La<sub>2</sub>PdCu (P4/mmm) | optB88-vdW (remark: without LO-TO splitting) | maximum zone-center phonon frequency (no LO-TO splitting): 119 cm⁻¹
KLa<sub>2</sub>NbO<sub>6</sub> (C2/m), -2% equibiaxial strain in (001) | HSE06 hybrid DFT | computed smallest valence-to-conduction band gap at the same k-point: 5.259 eV | total energy per atom referenced to zero strain: 8.229 meV atom⁻¹ | average of the two in-plane principal stresses (tension taken as positive): -4.298 GPa
KClF6 (R-3), +0.75% uniaxial strain along [11-20] | DFT-LDA | computed smallest valence-to-conduction band gap at the same k-point: 3.398 eV
SrLaAuSTe<sub>2</sub> (Cmcm), +0.8% equibiaxial strain in (001) | r2SCAN meta-GGA | cell length a: 4.450 angstrom | b: 14.78 angstrom | unit-cell edge length c: 10.86 angstrom | ρ<sub>calc</sub>: 6.609 g/cm³ | mean nearest-neighbour distance: 2.816 angstrom | minimum distance from Au to its nearest neighbors: 2.660 angstrom
BaGa<sub>4</sub>Ge<sub>3</sub> (P4/mmm) | HSE06 hybrid DFT | cell volume per atom: 22.0 A^3/atom
CaAuAl<sub>4</sub>Ge<sub>2</sub> (R-3m) | r2SCAN meta-GGA | formation enthalpy: -0.49 eV/atom
scheelite-type ScVO<sub>4</sub> (I4<sub>1</sub>/a), +1.5% equibiaxial strain in (001) | PET-OMat-S (machine-learned potential) | total energy per atom referenced to zero strain: 4.384 meV atom⁻¹ | average of the two in-plane principal stresses (tension taken as positive): 4.194 GPa
MnGaSi (I4/mmm), +1% equibiaxial strain in (001) | WC | electronic density of states near the Fermi level (within about 0.2 eV): 0.575 states/eV per atom
Ca<sub>6</sub>AlPbO<sub>2</sub> (Fm-3m) | SG4 | cell volume per atom: 22.2 A^3/atom
Li<sub>3</sub>NbTe<sub>4</sub> (P-43m) | DFT (PBEsol) | cell volume per atom: 34.6 A^3/atom
Ga<sub>4</sub>AlP<sub>2</sub>Bi<sub>3</sub> (R3m) | DFT-LDA | formation enthalpy: -0.08 eV/atom
RbHS (Cmcm), +2% biaxial strain in the (001) plane | r2SCAN meta-GGA (remark: without LO-TO splitting) | maximum zone-center phonon frequency (no LO-TO splitting): 2641 cm⁻¹
BaCaBi<sub>2</sub>O<sub>4</sub>I<sub>2</sub> (Amm2), +1% equibiaxial strain in (001) | HSE06 hybrid DFT | computed smallest valence-to-conduction band gap at the same k-point: 4.135 eV
Y2Sc2Se3S (Pm), -3% biaxial strain in the (001) plane | r2SCAN+rVV10 | cell volume per atom: 20.6 A^3/atom
SnPb<sub>3</sub>Ge<sub>4</sub>Si<sub>4</sub> (P1) | vdW-DF2 | electronic density of states near the Fermi level (within about 0.4 eV): 0.113 states/eV per atom
HfPdAgSi<sub>2</sub> (I-4m2) | DFT (PBEsol) | resistivity–mean free path product in the basal plane: 16.28 10⁻¹⁶ Ω m² | ρλ along the c-axis: 13.90 10⁻¹⁶ Ω m² | Hill-averaged Poisson ratio: 0.377